## Ti$_{3}$CO$_{3}$(100) slab (#11), outermost layer TiO$_{2}$, subsurface Ti
r2SCAN meta-GGA results
outer atoms move out from slab middle (Ti): -0.14 Å

## Sc$_{5}$SiS$_{4}$(110) slab (#87), outermost layer ScS, subsurface ScS and ScSi
r2SCAN meta-GGA results
outer atoms move out from slab middle (Sc): -0.19 Å
outer atoms move out from slab middle (S): 0.09 Å

## LaNiP(10$\bar{1}$0) slab (#194), outermost layer Ni (out of NiP), subsurface P (out of NiP) and 2 La
r2SCAN meta-GGA results
outer atoms move out from slab middle (Ni): -0.36 Å

## TaAs2 (C2/m), (10-1) surface, ending in As over As and Ta
r2SCAN meta-GGA results
outer atoms move out from slab middle (As): -0.07 Å

## BaSrCa$_{2}$S$_{4}$(110) slab (#74), outermost layer BaSrCa$_{2}$S$_{4}$, subsurface BaSrCa$_{2}$S$_{4}$
r²SCAN+rVV10 results
outer atoms move out from slab middle (Sr): -0.08 Å
outer atoms move out from slab middle (Ca): -0.16 Å
outer atoms move out from slab middle (Ba): 0.19 Å

## CsCl-type RhIn(100) slab, outermost layer a half layer of In, subsurface Rh
r2SCAN meta-GGA results
outer atoms move out from slab middle (In): -0.20 Å

## BaCo$_{2}$Ge$_{2}$(001) slab (#139), outermost layer a half layer of Ba, subsurface Ge
r2SCAN meta-GGA results
outer atoms move out from slab middle (Ba): -0.31 Å

## YIrAl(101) slab (#62), outermost layer YIr, subsurface Y
r2SCAN meta-GGA results
outer atoms move out from slab middle (Ir): -0.23 Å
outer atoms move out from slab middle (Y): -0.05 Å

## CaFePN (P4/nmm), (101) surface, ending in Ca over Fe
r2SCAN meta-GGA results
outer atoms move out from slab middle (Ca): -0.26 Å

## BaAg$_{4}$Te$_{3}$(001) slab (#123), outermost layer a half layer of Ba, subsurface Te
r²SCAN+rVV10 results
outer atoms move out from slab middle (Ba): -0.83 Å

## ZrNbP (Pnma), (100) surface, ending in P over Nb
r2SCAN meta-GGA results
outer atoms move out from slab middle (P): -0.13 Å

## CaCu$_{3}$O$_{4}$(111) slab (#223), outermost layer a half layer of Ca, subsurface Cu$_{3}$O$_{4}$
r2SCAN meta-GGA results
outer atoms move out from slab middle (Ca): -0.15 Å

## Mn3Pd7 (C2/m), (001) surface, ending in half a plane of Mn over Pd and Pd
r2SCAN meta-GGA results
outer atoms move out from slab middle (Mn): -0.26 Å

## tetragonal yttrium disilicide(105) slab, outermost layer Si, subsurface Y, Si and Si
r2SCAN meta-GGA results
outer atoms move out from slab middle (Si): 0.03 Å

## CaGe2 (P63mc), (10-10) surface, ending in half a plane of Ge over CaGe
r2SCAN meta-GGA results
outer atoms move out from slab middle (Ge): -0.43 Å

## spinel magnesium indate(100) slab (#227), outermost layer a half layer of Mg, subsurface In$_{2}$O$_{4}$
r2SCAN meta-GGA results
outer atoms move out from slab middle (Mg): -1.04 Å